DFT results

Compound  Space group  System  Functional  Result
Mg2ZrRh  F-43m  tin dopant on a magnesium site (Sn_Mg) (next to 4 Mg and 4 Zr), 1 in 16  r²SCAN+SOC  substitutional energy -0.99 eV
Cd2Hg2STe3  P1  neutral tellurium vacancy (V_Te) (site 3 of 3), 32-atom cell  HISS  theoretical max. energy gap near EF 1.580 eV; theoretical HOMO-LUMO gap 1.580 eV
V5Pt4Ni  P4/mmm  -  DFT (PBEsol)  average volume per atom 13.4 Å³/atom
CaPtAl  P-62m  -  PET-OMat-S (machine-learned potential)  frequency of the lowest Γ-point optical mode (negative values denote imaginary frequencies) 68.17 cm-1